transition-state theory on HSE06-D3(BJ)//r2SCAN+rVV10 predicts that the reaction O-H* + Ru(EtCp)2 → O-Ru(EtCp)* + EtCpH (Ru(EtCp)2 = bis(ethylcyclopentadienyl)ruthenium) at a full inhibitor layer of CF3COOH (bound by CF3COOH + OH* → C2O2F3* + H2O; 3.4 per nm²), less one molecule per cell, on amorphous SiO2 with 4.1 OH per nm² (1.45 nm² cell, gas at 10 Pa) (remark: not checked against measurements; one patch of a glass that a learned potential made; the separated products may be too high; the slab has a lower form; with estimated vibrations) has an Arrhenius-form activation energy for release of the gaseous product from the surface at 250 °C of 0.51 eV and a log10 of the desorption rate constant of the gaseous product in s⁻¹ at 250 °C of 12.9.